Computed values

With rev-vdW-DF2//r2SCAN+rVV10, we obtain for HNEt2 adsorbed on hydroxylated anatase TiO2(001), with 4.7 terminal OH per nm² (coverage 0.78 per nm², reacted: C4H12N (with H from the surface, unbound)) (remark: not checked against measurements; the real surface's reconstruction is left out; other products may be lower) an energy change on reactive adsorption of the gas-phase molecule (negative if exothermic) of -1.36 eV. With rev-vdW-DF2//r2SCAN+rVV10, we obtain for BF$_3$ on an amorphous SiO$_2$ surface with an Si-CH$_3$ density of 4.1 nm⁻² (coverage 0.69 per nm², reacted: split into BCH3F2 (with CH3 from the surface, unbound) and F (on Si), 1 B-F bond opened) (remark: not checked against measurements; one small patch, and a learned potential made the glass; other products may be lower) an energy change on reactive adsorption of the gas-phase molecule (negative if exothermic) of -0.74 eV. Calculations on acetic acid adsorbed on Si(111), with one H on each top Si atom (coverage 0.87 per nm², reacted: C2H5O2 (with H from the surface, on Si)) with rev-vdW-DF2//r2SCAN+rVV10 (remark: not checked against measurements; other products may be lower) yield an energy change on reactive adsorption of the gas-phase molecule (negative if exothermic) of -0.91 eV. With r2SCAN+rVV10, we obtain for WOCl4 adsorbed on bare α-Al2O3(0001) (coverage 0.73 per nm², reacted: split into WOCl2 (on Al and O) and 2 × Cl (on Al), 2 W-Cl bonds opened) (remark: not checked against measurements; other products may be lower) an energy change on reactive adsorption of the gas-phase molecule (negative if exothermic) of -3.21 eV. With rev-vdW-DF2, we obtain for GeCl4 adsorbed on Ru(0001), with a quarter layer of O in hcp hollows (2×2) (coverage 0.99 per nm², reacted: split into GeCl2 (on O and Ru) and 2 × Cl (on Ru), 2 Ge-Cl bonds opened) (remark: not checked against measurements; other products may be lower) an energy change on reactive adsorption of the gas-phase molecule (negative if exothermic) of -3.16 eV. Calculations on Hf(NEtMe)4 adsorbed on amorphous HfO2 with 6.7 OH per nm² (coverage 0.42 per nm², reacted: HfC12H33N4 (with H from the surface, on O)) with ωB97M-V//r2SCAN+rVV10 (remark: not checked against measurements; one small patch, and a learned potential made the glass; other products may be lower) yield an energy change on reactive adsorption of the gas-phase molecule (negative if exothermic) of -2.68 eV. With r2SCAN+rVV10, we obtain for WCl6 adsorbed on bare TiN(100) (coverage 0.86 per nm², reacted: split into WCl4 (on N and Ti) and 2 × Cl (on Ti), 2 W-Cl bonds opened) (remark: this method missed its lab check; other products may be lower) an energy change on reactive adsorption of the gas-phase molecule (negative if exothermic) of -7.00 eV. With rev-vdW-DF2//r2SCAN+rVV10, we obtain for Ta(NtBu)(NEt2)3 adsorbed on β-Si3N4(0001) with 6.0 OH and 6.0 NH per nm² (coverage 0.67 per nm², reacted: TaC16H40N4 (with H from the surface, unbound)) (remark: not checked against measurements; the surface is metastable, as it has a lower form; other products may be lower) an energy change on reactive adsorption of the gas-phase molecule (negative if exothermic) of -1.31 eV.